Calculated properties

Li2MnTeSe in P42mc; r2SCAN; density 3.90 g/cm³; energy above competing phases 70 meV/atom; cohesive energy 3.26 eV/atom
rhombohedral HfNbGaC in R-3m; r2SCAN; density 9.63 g/cm³; cohesive energy 6.48 eV/atom; states at Fermi level 0.401 per eV per atom
hexagonal Sr₃H₅ in P6₃/mcm; r2SCAN; density 3.43 g/cm³; energy above competing phases 72 meV/atom; cohesive energy 2.68 eV/atom; states at Fermi level 0.13 per eV per atom
trigonal Rb₂CrF₆ in P-3m1; PBE; density 3.65 g/cm³; cohesive energy 4.15 eV/atom